DFT results

ωB97M-V//ωB97X-D3(BJ) run on gas-phase ion-pair formation e⁻ + ZnMe(GeH3) → Zn(GeH3)⁺ + CH3⁻ + e⁻ (remark: not checked against measurements) finished: thermodynamic threshold (T = 0 K) = 9.77 eV
B2GP-PLYP-D3(BJ)//ωB97X-D3(BJ) run on gas-phase dissociative ionization e⁻ + HfCl4(OMe2) → HfCl3(OMe2)⁺ + Cl + 2 e⁻ (remark: not checked against measurements) finished: thermodynamic threshold (T = 0 K) = 10.66 eV
r2SCAN-D4//ωB97X-D3(BJ) run on gas-phase dissociative ionization e⁻ + GeCl2(NMe2)2 → GeCl2(NMe2) + NMe2⁺ + 2 e⁻ (remark: not checked against measurements; a ground state's spin is unsure; the ion is taken intact, though it has a lower isomer) finished: thermodynamic threshold (T = 0 K) = 11.22 eV
r2SCAN-D4//ωB97X-D3(BJ) run on the gas-phase dissociative electron attachment e⁻ + NiF(acac) → NiF⁻ + acac, acac: acetylacetonato (remark: not checked against measurements; a ground state's spin is unsure) finished: thermodynamic threshold (T = 0 K) = 2.90 eV